Calculated properties

1. trigonal AlIn₅P₂As₄ (space group P3m1, #156), substitutional titanium impurity at the indium site (site 2 of 5), doped with 5% titanium: HSE12s (remark: doubtful) calculated largest gap near EF 1.031 eV
2. rhombohedral Rb₄SeTe (space group R3̄m, #166): HLE16 calculated largest gap near EF 3.188 eV, calculated E_LUMO − E_HOMO 3.188 eV
3. monoclinic RbC₃O₃ (space group C2/m, #12), neutral missing oxygen atom (site 2 of 2), 28-atom simulation cell: BLYP calculated largest gap near EF 2.523 eV, calculated E_LUMO − E_HOMO 0.423 eV
4. wolframite-type TaInO₄, substitutional cobalt impurity at the tantalum site, 1 of 4 replaced: DD-PBE0 calculated largest gap near EF 2.547 eV, calculated E_LUMO − E_HOMO 2.547 eV, M_tot per cell 2 μB, largest on-site spin moment 0.638 μB
5. monoclinic AlWO₄ (space group C2/m, #12): DFT-HSE06 calculated largest gap near EF 2.344 eV, calculated E_LUMO − E_HOMO 2.344 eV
6. tetragonal VLi₂F₆ (space group P4₂/mnm, #136): PBEsol+U (remark: doubtful) calculated largest gap near EF 2.144 eV
7. monoclinic Cs₂GeSe₃ (space group C2/m, #12): DD-r2SCANH calculated largest gap near EF 3.744 eV, calculated E_LUMO − E_HOMO 3.744 eV
8. monoclinic Sc₂GeO₅ (space group C2/c, #15): HISS calculated largest gap near EF 7.225 eV, calculated E_LUMO − E_HOMO 7.225 eV
9. orthorhombic SnSi₁₁ (space group C222, #21): r2SCAN0 calculated largest gap near EF 1.811 eV, calculated E_LUMO − E_HOMO 1.811 eV
10. rhombohedral Al₃Ga₄As₇ (space group R3, #146), neutral antisite aluminum on the gallium sublattice (site 2 of 2), 42-atom simulation cell: HISS+SOC calculated largest gap near EF 2.412 eV, calculated E_LUMO − E_HOMO 2.412 eV
11. hexagonal GaS: GW (G0W0 from r2SCAN) calculated largest gap near EF 2.618 eV, calculated E_LUMO − E_HOMO 2.618 eV; vs experimental value: band gap = 2.5 eV
12. BaLaAuTe3 (space group P21/m): DFT-HSE06 calculated largest gap near EF 0.974 eV, calculated E_LUMO − E_HOMO 0.974 eV
13. BaOsCoO6 (space group P312), neutral Os interstitial, 27-atom cell: PBE0-1/3 calculated largest gap near EF 1.974 eV, calculated E_LUMO − E_HOMO 1.974 eV, M_tot per cell 1 μB, largest on-site spin moment 1.688 μB
14. MgH6Cu3O6Cl2 (space group P-3m1), P substituting for O, 1 in 18: DFT-HSE06 calculated largest gap near EF 1.906 eV, calculated E_LUMO − E_HOMO 1.906 eV, M_tot per cell 8 μB, largest on-site spin moment 0.775 μB
15. tetragonal Ga₃As₂Sb (space group P4̄m2, #115), substitutional germanium impurity at the antimony site, 1 of 4 replaced: DFT-HSE06 calculated largest gap near EF 0.556 eV, calculated E_LUMO − E_HOMO 0.000 eV
16. thortveitite-type In2Ge2O7 (space group C2/m), Ca substituting for In, 1 in 6: DFT-PBEsol calculated largest gap near EF 2.059 eV, calculated E_LUMO − E_HOMO 0.195 eV; vs experimental value: undoped In2Ge2O7 (C2/m): band gap = 4.43 eV
17. orthorhombic ZnSbI (space group Cmcm, #63): r2SCAN+D3(BJ) calculated largest gap near EF 0.804 eV, calculated E_LUMO − E_HOMO 0.804 eV
18. GeP, substitutional silicon impurity at the phosphorus site in a sheet, 1 of 18 replaced: DFT-HSE06 calculated largest gap near EF 0.972 eV, calculated E_LUMO − E_HOMO 0.972 eV, M_tot per cell 1 μB, largest on-site spin moment 0.225 μB
19. MgSiO₃ ilmenite, substitutional calcium impurity at the magnesium site, 1 of 8 replaced: DFT-HSE06 calculated largest gap near EF 7.900 eV, calculated E_LUMO − E_HOMO 7.900 eV; vs experimental value: undoped MgSiO3 (enstatite, Pbca): band gap = 8.8 eV (300 K, normal-incidence specular reflectance)
20. Ba2Sn3S8 (space group C2/m), As substituting for S (site 2 of 3), 1 in 16: CAM-B3LYP calculated largest gap near EF 3.879 eV, calculated E_LUMO − E_HOMO 3.879 eV, M_tot per cell 1 μB, largest on-site spin moment 0.419 μB
21. orthorhombic Ge₂N₂O (space group Cmc2₁, #36): vdW-DF-C09 calculated largest gap near EF 2.808 eV, calculated E_LUMO − E_HOMO 2.808 eV
22. γ-InSe: GAM calculated largest gap near EF 0.566 eV, calculated E_LUMO − E_HOMO 0.566 eV; vs experimental value: band gap = 1.25 eV (γ, single crystal, 298 K, PL peak energy, exfoliated multilayer flake about 20 nm thick, photoluminescence)
23. monoclinic Ni₃Se₄O₁₀Cl₂ (space group C2/m, #12), substitutional gallium impurity at the selenium site, 1 of 8 replaced: HSE03 (remark: not the ground state) calculated largest gap near EF 1.491 eV, calculated E_LUMO − E_HOMO 0.837 eV, M_tot per cell 11 μB, largest on-site spin moment 1.743 μB
24. tetragonal AgLuFr₂Br₆ (space group I4/mmm, #139), substitutional iodine impurity at the bromine site, 1 of 18 replaced: DFT-HSE06 calculated largest gap near EF 4.088 eV, calculated E_LUMO − E_HOMO 4.088 eV